{"formula": "single Mo atom on freestanding monolayer h-BN with one B vacancy", "xc": "RPBE on r2SCAN+rVV10 geometries", "remark": "the same calculation in r2SCAN+rVV10 missed its lab check", "binding energy (at its deepest site, against the free atom, positive if bound) [eV]": 8.86, "energy relative to the free atom (at the transition state for passing through) [eV]": -6.74, "energy relative to an adatom on the pristine sheet (at its deepest site) [eV]": -8.99, "energy relative to an adatom on the pristine sheet (at the transition state for passing through) [eV]": -6.87}
{"formula": "amorphous InGaZnO4 (cooled at 3 K/ps)", "case": "O atom (bonded to 2 In and 1 Ga; 2.82 Å from the defect) at an O vacancy holding one H (charge -1; as H on metal; the missing O was bonded to 1 Ga and 2 Zn; nearest metals Ga at 1.8 Å, Zn at 2.0 Å, Zn at 2.7 Å, Ga at 3.0 Å and Ga at 3.3 Å)", "xc": "LAK on r2SCAN geometries", "remark": "such values missed their lab check; a learned potential made the glass; metals trap two of the electrons, and in HSE06 such forms are almost never as stable as charge +1; includes a lasting rearrangement of the glass", "quadrupole coupling C_Q of ¹⁷O [MHz]": 5.13}
{"formula": "amorphous In-Ga-Zn oxide (In:Ga:Zn = 1:3:6)", "case": "Zn atom (bonded to 4 O; 3.68 Å from the defect) at interstitial H (charge -1; as H on metal; nearest metals Zn at 1.6 Å, Zn at 1.7 Å, Zn at 2.7 Å, Zn at 3.0 Å and Zn at 3.0 Å)", "xc": "r2SCAN", "remark": "not checked against measurements; a learned potential made the glass; usually not the lowest form at this charge; without the cell's charged background, about 0.2 eV higher per unit of positive charge; with the core hole its sign may differ", "initial-state Zn 1s binding-energy shift (relative to its element's mean in the defect-free film) [eV]": 0.08, "initial-state Zn 1s binding-energy shift (relative to the same atom without the defect) [eV]": -0.39}
{"formula": "the gas-phase reaction GaMe2Cl → GaMeCl + Me", "xc": "a collision-limit estimate on r2SCAN-D4//PBE0-D3(BJ)", "remark": "not checked against measurements", "log10 of an upper bound on the high-pressure rate constant in s⁻¹ (200 °C)": -13.5, "log10 of an upper bound on the high-pressure rate constant in s⁻¹ (300 °C)": -8.0, "log10 of an upper bound on the high-pressure rate constant in s⁻¹ (400 °C)": -4.1}
{"formula": "gas-phase reaction SiH3(NSi2H6) + H2O → SiH3(OH) + disilazane", "case": "NSi2H6: disilylamido", "xc": "PBE0-D3(BJ)", "remark": "not checked against measurements", "reaction enthalpy at 298 K [kJ/mol]": -19.7, "reaction entropy at 298 K and 1 bar [J/(mol K)]": 23}
{"formula": "beta-trisilicon tetranitride", "case": "defect pair of a C-on-Si substitution and a Mg-on-Si substitution, charge 0, C1 symmetry, atom: the defect's C, with 3 N as neighbours", "xc": "r2SCAN", "remark": "further local modes may be missing", "on-site force constant (stiffest axis, with all other atoms held) [eV/Å²]": 64.1, "on-site force constant (middle axis, with all other atoms held) [eV/Å²]": 45.7, "on-site force constant (softest axis, with all other atoms held) [eV/Å²]": 19.7}
{"formula": "tantalum metal", "sg": "Im-3m", "case": "constant hydrostatic P = −2 GPa, (112)[-1-11] shear, other σ_ij relaxed, stress and strain referenced to the state under P alone", "xc": "r2SCAN", "lowest phonon frequency (over a small supercell's wavevectors without the translations, negative if imaginary, at 10.5% shear strain) [THz]": 1.28, "lowest phonon frequency (over a small supercell's wavevectors without the translations, negative if imaginary, at 14% shear strain) [THz]": 0.82}
{"formula": "gaseous H9Si5 (SMILES [SiH]1[SiH2][SiH2][SiH2][SiH2]1)", "xc": "ωB97M-V//ωB97X-D3(BJ)", "remark": "not checked against measurements", "adiabatic ionization energy [eV]": 6.61}